Calculated properties

rhombohedral VS2H [R3m], +2% [1-100] uniaxial strain by r2SCAN+D3(BJ) (remark: doubtful) => electron band mass 1.07 mₑ
orthorhombic AlGa3N4 [Amm2] by HSE => electron band mass 0.24 mₑ
monoclinic La6BiSbSe6 [Cm] by r²SCAN => electron band mass 0.51 mₑ
orthorhombic C6H11NO2 [Pna21], under 6 GPa by HSE06+D3 => electron band mass 1.77 mₑ
Cs2CoSeSF [Cm], +2% uniaxial strain along [11-20] by GGA-PBEsol (remark: doubtful) => electron band mass 0.80 mₑ
rhombohedral LiCa2AgCl6 [R3], under 1 GPa by vdW-DF => electron band mass 0.57 mₑ
monoclinic C4H8N2S2 [C2/c] by rVV10 => electron band mass 0.98 mₑ
ZnNbVO6 [Cm], +2% uniaxial strain along [100] by GGA-PBEsol => electron band mass 2.28 mₑ